DFT results

crystal; case; functional; remark; ΔEB(Zn 1s, initial state) with respect to the pristine-film Zn average [eV]; ΔEB(Zn 1s, initial state) with respect to the same site in the defect-free cell [eV]
a-InGaZnO (In:Ga:Zn = 1:2:1); "Zn atom (bonded to 4 O; 3.78 Å from the defect) at an O vacancy holding one H (charge +1; as H on metal; the missing O was bonded to 2 In, 1 Ga and 1 Zn; nearest metals Zn at 2.0 Å, In at 2.2 Å, In at 2.3 Å, Ga at 2.5 Å and In at 3.3 Å)"; DFT (r2SCAN); "not checked against measurements; a learned potential made the glass; without the cell's charged background, about 0.2 eV higher per unit of positive charge; with the core hole its sign may differ"; 0.42; -0.01
a-InGaZnO (In:Ga:Zn = 2:3:1); "Zn atom (bonded to 4 O; to 5 O without the defect; 2.26 Å from the defect) at an O vacancy (charge +2; the missing O was bonded to 2 In and 2 Zn; nearest metals In at 1.8 Å, Zn at 2.0 Å, Zn at 2.3 Å, In at 3.0 Å and Ga at 3.3 Å)"; DFT (r2SCAN); "not checked against measurements; a learned potential made the glass; without the cell's charged background, about 0.2 eV higher per unit of positive charge; with the core hole its sign may differ"; 0.44; 0.25
amorphous GaZnO_x (Ga/Zn = 5/1); "Zn atom (bonded to 4 O; 2.41 Å from the defect) at interstitial H (charge -1; as a hydroxyl; nearest metals Ga at 2.3 Å, Zn at 2.4 Å, Ga at 2.6 Å, Ga at 3.1 Å and Zn at 3.2 Å)"; DFT (r2SCAN); "not checked against measurements; a learned potential made the glass; metals trap two of the electrons; without the cell's charged background, about 0.2 eV higher per unit of positive charge; with the core hole its sign may differ"; 0.30; -0.10
amorphous GaZnO_x (Ga/Zn = 1/2); "Zn atom (bonded to 4 O; 2.54 Å from the defect) at interstitial H (charge +1; as a hydroxyl; nearest metals Ga at 2.4 Å, Zn at 2.5 Å, Zn at 2.5 Å, Zn at 2.7 Å and Zn at 2.7 Å)"; DFT (r2SCAN); "not checked against measurements; a learned potential made the glass; includes a lasting rearrangement of the glass; without the cell's charged background, about 0.2 eV higher per unit of positive charge; with the core hole its sign may differ"; 0.34; 0.04
amorphous GaZnO_x (Ga/Zn = 1/5); "Zn atom (bonded to 4 O; 3.20 Å from the defect) at an O vacancy with one H 2.6 Å away (charge -1; as H on metal; the missing O was bonded to 1 Ga and 2 Zn; the metals nearest to the vacant site are Zn at 1.4 Å, Zn at 1.5 Å, Zn at 1.8 Å, Ga at 2.5 Å and Zn at 2.9 Å)"; DFT (r2SCAN); "not checked against measurements; a learned potential made the glass; it may ionize in a larger cell; metals trap two of the electrons, and in HSE06 such forms are almost never as stable as charge +1; without the cell's charged background, about 0.2 eV higher per unit of positive charge; with the core hole its sign may differ"; -0.28; -0.14
amorphous GaZnO_x (Ga/Zn = 1/1); "Zn atom (bonded to 4 O; 3.33 Å from the defect) at an O vacancy (charge +2; the missing O was bonded to 1 Ga and 2 Zn; nearest metals Zn at 1.9 Å, Ga at 2.4 Å, Zn at 2.4 Å, Ga at 2.7 Å and Zn at 2.8 Å)"; DFT (r2SCAN); "not checked against measurements; a learned potential made the glass; without the cell's charged background, about 0.2 eV higher per unit of positive charge; with the core hole its sign may differ"; -0.19; -0.31
amorphous In-Ga-Zn oxide (In:Ga:Zn = 1:3:6); "Zn atom (bonded to 4 O; 3.77 Å from the defect) at an O vacancy holding one H (charge +1; as H on metal; the missing O was bonded to 1 Ga and 2 Zn; nearest metals Zn at 1.8 Å, Ga at 1.8 Å, Ga at 2.8 Å, Zn at 2.9 Å and Zn at 3.4 Å)"; DFT (r2SCAN); "not checked against measurements; a learned potential made the glass; without the cell's charged background, about 0.2 eV higher per unit of positive charge; with the core hole its sign may differ"; 0.01; 0.05
amorphous In-Ga-Zn oxide (In:Ga:Zn = 2:1:3); "Zn atom (bonded to 5 O; 2.81 Å from the defect) at interstitial H (charge +1; as a hydroxyl; nearest metals In at 2.7 Å, In at 2.8 Å, Zn at 2.8 Å, Zn at 2.8 Å and Ga at 3.1 Å)"; DFT (r2SCAN); "not checked against measurements; a learned potential made the glass; includes a lasting rearrangement of the glass; without the cell's charged background, about 0.2 eV higher per unit of positive charge; with the core hole its sign may differ"; -0.06; -0.01